clean (111) surface of platinum, reaction SiMe3(NMe2) → C5H14NSi* + H* (by C-H scission; SiMe3(NMe2) = (dimethylamino)trimethylsilane), surface cell area 1.07 nm² | r2SCAN+rVV10 (remark: not checked against measurements; its electronic state is in doubt) | reaction energy from the separated reactants to the adsorbed products: -1.91 eV
CH2NH2* → CH2NH* + H* on Al/Sc-terminated Al3Sc(111) | RPBE//rev-vdW-DF2 (remark: not checked against measurements) | ΔE_r (each adsorbed species calculated separately): -0.36 eV
Al(CH3)2ClI(a) + Cu(a) → Al(CH3)ClI(a) + Cu(CH3)(a) on θ-CuAl2(001) (Al-terminated) | rev-vdW-DF2 (remark: this method puts whole depositions too far uphill; the surface itself rearranges) | ΔE_r (each adsorbed species calculated separately): -0.13 eV
reaction Ta(CH3)* → Ta* + CH3* on N-terminated ε-TaN(10-11) | rev-vdW-DF2 (remark: this method puts whole depositions too far uphill) | ΔE_r (each adsorbed species calculated separately): 0.44 eV
Hf2Si2O5N2 in non-crystalline form, reaction Si-N + HF → Si-F + H-N of one molecule with one Si-N bond, at one 1.68 Å bond picked as typical, with the attacked Si bonded to 3 O and 1 N, and the leaving N to 2 Si and 1 Hf at angles of 117° and 121° to the bond | PBE0-D3(BJ) on r2SCAN+rVV10 geometries (remark: the same calculation in r2SCAN+rVV10 missed its lab check on reaction energies; a learned potential made the glass; other bonds change too; the search is unsure in glasses with a metal; the molecule splits at another bond first) | energy of reaction from the separated gas molecule and glass, negative when energetically favored: -0.54 eV
amorphous HfO2 with 6.7 OH per 100 Å² of surface, reaction O-H* + HfCpCl3 → O-HfCl3* + CpH (HfCpCl3 = trichloro(cyclopentadienyl)hafnium), surface cell area 1.19 nm² | optB88-vdW//r2SCAN+rVV10 (remark: not checked against measurements; one patch of a glass that a learned potential made) | reaction energy from the separated reactants to the adsorbed products: -1.71 eV | reaction energy from the separated reactants to the separated products: -1.41 eV | product desorption energy: 0.30 eV
dissociation of adsorbed TiCl4 into TiCl3* and Cl* on Al-terminated Al3Ti(110) | RPBE//rev-vdW-DF2 (remark: this method puts whole depositions too far uphill) | ΔE_r (each adsorbed species calculated separately): 0.24 eV
SiClN(CH3)2* → N(CH3)2* + SiCl* on Si-terminated TaSi2(10-12) | rev-vdW-DF2 (remark: not checked against measurements) | ΔE_r (each adsorbed species calculated separately): -0.21 eV
surface reaction between IrCl3* and Si(CH3)3* giving IrCl2* and SiCl(CH3)3* on iridium (111) | optB88-vdW//rev-vdW-DF2 (remark: this method puts whole depositions too far uphill; a bond is so stretched that an adsorbate may be little more than its pieces) | ΔE_r (each adsorbed species calculated separately): 0.36 eV
elementary step CHNC(CH3)NC* + * → CNC(CH3)NC* + H* on Rh(111) | optB88-vdW//rev-vdW-DF2 (remark: not checked against measurements) | ΔE_r (each adsorbed species calculated separately): -0.28 eV
surface step CH2C(O)CHC(CH2)O* + O* → CH2C(O)CHC(CH)O* + OH* on the (0001) face of cobalt | r2SCAN+rVV10//rev-vdW-DF2 (remark: not checked against measurements; its magnetic state may differ from rev-vdW-DF2's) | ΔE_r (each adsorbed species calculated separately): 0.25 eV
fluorinated α-Al2O3(0001) with 15.3 F/nm², ligand transfer F* + TiCl4 → Cl* + TiFCl3, which hands Cl to a top Al atom (originally bonded to 3 O and 3 F), 1.37 nm² supercell | ωB97M-V//r2SCAN+rVV10 (remark: not checked against measurements; a surface atom is also pulled from its site) | reaction energy from the separated reactants to the adsorbed products, before desorption: 1.32 eV
detachment of the CCH2CH2CHCHCH2CH2CH ring from Ru(cyclo[CCH2CH2CHCHCH2CH2CH])(CO)3* on Ru(0001), with the ring and Ru(CO)3 both remaining adsorbed | r2SCAN+rVV10//rev-vdW-DF2 (remark: this method puts whole depositions too far uphill; a ligand is bound by another atom than usual) | ΔE_r (each adsorbed species calculated separately): -0.48 eV
the reaction MoOCl2* → MoOCl* + Cl* on Mo/Si-terminated tetragonal MoSi2(110) | rev-vdW-DF2 (remark: this method puts whole depositions too far uphill) | ΔE_r (each adsorbed species calculated separately): 0.04 eV
the reaction cyclo[CCHCHCHCH]* → CHCHCHCHC* on Si-terminated C54-TiSi2(111) | optB88-vdW//rev-vdW-DF2 (remark: not checked against measurements; the surface itself rearranges) | ΔE_r (each adsorbed species calculated separately): -0.12 eV
reaction AlH(iPr-amd)* → AlH* + iPr-amd* on Cu(111), iPr-amd: N,N'-diisopropylacetamidinate | RPBE//rev-vdW-DF2 (remark: this method puts whole depositions too far uphill) | ΔE_r (each adsorbed species calculated separately): 2.02 eV